First-principles data

Within r2SCAN+rVV10, a neutral O vacancy in Ba2AgBiO6 in Fm-3m is found to have a change of the net moment by a vacancy of 0.00 μB.
A neutral Se vacancy in TlGdSe2 in Fd-3m was studied in r2SCAN, where its change of the net moment by a vacancy equals 0.00 μB.
Within r2SCAN+U, a neutral V vacancy in Mg3V2O5 in C2/m is found to have a change of the net moment by a vacancy of 1.21 μB.
A neutral In vacancy (V(In)) in HgIn2Se4 in No. 227 was studied in r2SCAN+rVV10, where its change of the net moment by a vacancy equals 0.00 μB.